HCl adsorbed on bare Si(111), with adatoms and rest atoms (2×2), coverage 0.65 per nm², intact | r²SCAN+rVV10 (remark: at best metastable, as a reacted form is lower in r2SCAN+rVV10) | shortest H_ads–Si_surf bond distance: 2.05 angstrom | largest change in Cl-H bond length on adsorption: 0.117 angstrom
adsorbed atomic H on Si-terminated, (112)-oriented tetragonal MoSi<sub>2</sub> predosed with N to a coverage of 7.3 × 10¹⁴ atoms/cm², 1.24 nm² cell | rev-vdW-DF2 (remark: the surface itself rearranges; the layer has a lower arrangement that the search missed; may include a further rebuilding of the surface) | smallest bond length between H of the adsorbate and Si of the surface: 1.49 angstrom